Simulation summary

optB88-vdW//rev-vdW-DF2 gives CCHCHC* on O-precovered Rh(111), 6.0 O nm⁻² (surface cell area 1.01 nm²) (remark: the same calculation in rev-vdW-DF2 missed its lab check on clean surfaces) a formation energy (against CH4(g) and H2(g)) of 5.04 eV and a change in adsorption energy from the clean surface (positive if weaker) of 0.90 eV.

rev-vdW-DF2 gives SiBr2I adsorbed on Si-terminated tetragonal MoSi2(112) (remark: this method missed its lab check) a formation energy (against HBr(g), SiH4(g), HI(g) and H2(g)) of -3.58 eV.